DFT results

vacancy-compensated antipolar Pbca-HfO2 (3.12 cation% Y, 3.12 cation% Sc, 1.56% of O sites vacant), stress-free, one quasi-random Hf30YScO63 cell / r2SCAN+rVV10 / effective coordination number (ECN) of O: 3.4 / mean O bond length: 2.132 angstrom
polar orthorhombic (Pca21) Hf0.5Zr0.5O2 with Ga on 6.25% of the cation sites and compensating vacancies on 1.56% of the O sites, clamped to the polar phase's (111) plane at +1% biaxial strain, in its own lowest orientation, one quasi-random Hf15Zr15Ga2O63 cell / r2SCAN+rVV10 / effective coordination number (ECN) of O: 3.3 / mean O bond length: 2.126 angstrom
polar o-Hf0.5Zr0.5O2 (Pca2_1) with a cation sublattice that is 12.5% V and 3.12% vacant, the vacancies compensating the V, stress-free, one quasi-random Zr14Hf13V4O64 cell / r2SCAN+rVV10 / effective coordination number (ECN) of O: 2.8 / mean O bond length: 2.047 angstrom
Si-doped antipolar orthorhombic Pbca Hf0.5Zr0.5O2 with 6.25% of the cation sites occupied by Si, clamped to the polar phase's (001) plane at +2% biaxial strain, in its own lowest orientation, one quasi-random Hf15Zr15Si2O64 cell / r2SCAN+rVV10 / effective coordination number (ECN) of O: 3.1 / mean O bond length: 2.089 angstrom
tetragonal (P42/nmc) HfO2 with La on 9.38% of the cation sites and P on 9.38% of the cation sites, stress-free, one quasi-random Hf26La3P3O64 cell / r2SCAN+rVV10 (remark: the tetragonal cell is distorted, and is tetragonal only on average) / effective coordination number (ECN) of O: 2.7 / mean O bond length: 2.014 angstrom
antipolar orthorhombic (Pbca) HfO2 with Sc on 6.25% of the cation sites and Nb on 6.25% of the cation sites, stress-free, one quasi-random Hf28Sc2Nb2O64 cell / r2SCAN+rVV10 / effective coordination number (ECN) of O: 3.4 / mean O bond length: 2.125 angstrom
Ga/Ta co-doped tetragonal HfO2 (P42/nmc) with 12.5% Ga and 12.5% Ta on the cation sites, stress-free, one quasi-random Hf24Ga4Ta4O64 cell / r2SCAN+rVV10 (remark: the tetragonal cell is distorted, and is tetragonal only on average) / effective coordination number (ECN) of O: 2.9 / mean O bond length: 2.068 angstrom
Pca2₁ Hf0.5Zr0.5O2 with 6.25% Y on cation sites, compensated by vacancies on 1.56% of O sites, clamped to the polar phase's (111) plane at 0% biaxial strain, in its own lowest orientation, one quasi-random Hf15Zr15Y2O63 cell / r2SCAN+rVV10 / effective coordination number (ECN) of O: 3.4 / mean O bond length: 2.141 angstrom
monoclinic ZrO2, space group P21/c, with Y on 3.12% and V on 3.12% of cation sites, stress-free, one quasi-random Zr30YVO64 cell / r2SCAN+rVV10 / effective coordination number (ECN) of O: 3.3 / mean O bond length: 2.126 angstrom
tetragonal (P42/nmc) Hf0.25Zr0.75O2 with Gd on 12.5% of the cation sites and compensating vacancies on 3.12% of the O sites, stress-free, one quasi-random Zr21Hf7Gd4O62 cell / r2SCAN+rVV10 (remark: the tetragonal cell is distorted, and is tetragonal only on average) / effective coordination number (ECN) of O: 3.4 / mean O bond length: 2.167 angstrom
Pca2₁ Hf0.5Zr0.5O2 with 3.12% Ca on cation sites, compensated by vacancies on 1.56% of O sites, (111) film at -3% biaxial strain, one quasi-random Zr16Hf15CaO63 cell / r2SCAN+rVV10 / effective coordination number (ECN) of O: 3.4 / mean O bond length: 2.116 angstrom
Ba/Ta co-doped tetragonal ZrO2 (P42/nmc) with 3.12% Ba and 6.25% Ta on the cation sites, stress-free, one quasi-random Zr29Ta2BaO64 cell / r2SCAN+rVV10 / effective coordination number (ECN) of O: 3.1 / mean O bond length: 2.135 angstrom
antipolar orthorhombic (Pbca) ZrO2 with Sc on 3.12% of the cation sites and Nb on 3.12% of the cation sites, stress-free, one quasi-random Zr30ScNbO64 cell / r2SCAN+rVV10 / effective coordination number (ECN) of O: 3.4 / mean O bond length: 2.142 angstrom
wurtzite Al0.67Sc0.33N:O with 12.5% anion-site substitution and 4.17% of cation sites vacant for charge compensation, stress-free, one quasi-random Al30Sc16N42O6 cell / r2SCAN+rVV10 / effective coordination number (ECN) of O: 2.8 / mean O bond length: 1.922 angstrom
Pca2₁ Hf0.5Zr0.5O2 with 12.5% Ga on cation sites, compensated by vacancies on 3.12% of O sites, (001) film at +2% biaxial strain, one quasi-random Hf14Zr14Ga4O62 cell / r2SCAN+rVV10 (remark: the polar phase is strongly distorted) / effective coordination number (ECN) of O: 3.1 / mean O bond length: 2.106 angstrom
C-doped t-Hf0.5Zr0.5O2 (P42/nmc, 3.12% C on cation sites), stress-free, one quasi-random Zr16Hf15CO64 cell / r2SCAN+rVV10 (remark: the tetragonal cell is distorted, and is tetragonal only on average) / effective coordination number (ECN) of O: 3.2 / mean O bond length: 2.093 angstrom
monoclinic ZrO2, space group P21/c, with La on 3.12% and Nb on 3.12% of cation sites, stress-free, one quasi-random Zr30LaNbO64 cell / r2SCAN+rVV10 / effective coordination number (ECN) of O: 3.4 / mean O bond length: 2.143 angstrom
Te-substituted Pca2₁ Hf0.5Zr0.5O2, 3.12% of cation sites, stress-free, one quasi-random Zr16Hf15TeO64 cell / r2SCAN+rVV10 / effective coordination number (ECN) of O: 3.4 / mean O bond length: 2.138 angstrom
Mg-substituted m-phase Hf0.5Zr0.5O2 (P21/c) with a Mg cation fraction of 3.12% and a compensating O-vacancy fraction of 1.56%, clamped to the polar phase's (001) plane at +1% biaxial strain, in its own lowest orientation, one quasi-random Zr16Hf15MgO63 cell / r2SCAN+rVV10 / effective coordination number (ECN) of O: 3.4 / mean O bond length: 2.138 angstrom
In/Nb co-doped tetragonal ZrO2 (P42/nmc) with 12.5% In and 12.5% Nb on the cation sites, stress-free, one quasi-random Zr24In4Nb4O64 cell / r2SCAN+rVV10 / effective coordination number (ECN) of O: 3.0 / mean O bond length: 2.117 angstrom
nonpolar layered hexagonal AlN with its layers held flat and beryllium substituting for 8.33% of the cations and oxygen for 8.33% of the anions, stress-free, one quasi-random Al44Be4N44O4 cell / r2SCAN+rVV10 / effective coordination number (ECN) of O: 4.0 / mean O bond length: 1.927 angstrom
Al-substituted m-phase Hf0.5Zr0.5O2 (P21/c) with an Al cation fraction of 12.5% and a compensating O-vacancy fraction of 3.12%, stress-free, one quasi-random Hf14Zr14Al4O62 cell / r2SCAN+rVV10 / effective coordination number (ECN) of O: 3.3 / mean O bond length: 2.090 angstrom
vacancy-compensated Ni-doped Hf0.5Zr0.5O2 in the antipolar Pbca structure, 9.38% Ni on cation sites, 4.69% V_O on O sites, stress-free, one quasi-random Zr15Hf14Ni3O61 cell / r2SCAN+rVV10 (remark: an electronic state is unsure) / effective coordination number (ECN) of O: 3.4 / mean O bond length: 2.125 angstrom
antipolar orthorhombic (Pbca) ZrO2 co-doped with 3.12 cat.% Ca and 6.25 cat.% Ta, stress-free, one quasi-random Zr29Ta2CaO64 cell / r2SCAN+rVV10 / effective coordination number (ECN) of O: 3.4 / mean O bond length: 2.140 angstrom